compound & case & functional & remark & isotropic hyperfine parameter a for In-115 [MHz] & A$_{min}$(¹¹⁵In) (hyperfine principal value of smallest magnitude) [MHz] & ¹¹⁵In A-tensor principal value (middle by absolute value) [MHz] & ¹¹⁵In hyperfine coupling tensor principal component (largest in magnitude) [MHz] \\
\hline
amorphous InGaZnO4 of low density (5.24 g/cm³) & In atom (neighbours O at 2.05, 2.06, 2.17 and 2.24 Å; nearest metal Zn at 3.00 Å; 4.99 Å from the defect) at an O vacancy with one H 3.9 Å away (charge 0; as H on metal; the missing O was bonded to 1 In, 2 Ga and 1 Zn; the metals nearest to the vacant site are In at 2.0 Å, Zn at 2.3 Å, Zn at 2.4 Å, In at 2.6 Å and Zn at 3.5 Å) & LAK on r²SCAN geometries & not checked against measurements; a learned potential made the glass; it may ionize in a larger cell; the isotropic part lacks core polarization; this form is never the stable one in HSE06 & 227 & 225 & 225 & 230 \\